Computed values

[AM05] Cd2Zn3O5 (space group Imm2): heat of formation = -1.3 eV atom⁻¹
[PBE+U] Li4FeF7 (space group F-43m): a = 8.390 angstrom
[PBE] W3MoS7Te, sheet, +1.2% biaxial strain in its plane (remark: doubtful): CBM depth below vacuum = 3.8 eV
[PBE+D3(BJ)] As4P3Cl3 (space group Pc), +2.25% biaxial strain in the (001) plane (remark: doubtful): hole conductivity effective mass (directional harmonic mean) = 1.709 mₑ